Computed values

With HSE06+D3(BJ)-ATM, we obtain for Bi4AsO4I (space group C2/m) a computed band gap of 0.72 eV. With r2SCAN+rVV10, we obtain for Al3PAs2 (space group P3m1) an average electron effective mass of 0.32 m₀. Calculations on Mn3Co (space group P4/mmm) with DFT (r2SCAN) yield a magnetic moment per atom of 2.82 Bohr magnetons per atom. Calculations on a sheet of NbS2 with DFT-PBEsol yield an electronic DOS g(EF) of 0.868 states/eV per atom.